First-principles data

Formula; Case; Method; Length of the most elongated Cu–Cu bond at 0% strain [Å]
O_i at the Σ5 (210)[001] STGB in fcc Cu; 0 K tensile test normal to the grain boundary with no lateral cell relaxation, one O atom for every 0.14 nm² of boundary, 30-site bicrystal model measuring 3.6 Å in its narrowest direction with a boundary every 12 Å, original gauge length for strain taken as the clean bicrystal's length; r2SCAN meta-GGA; 2.71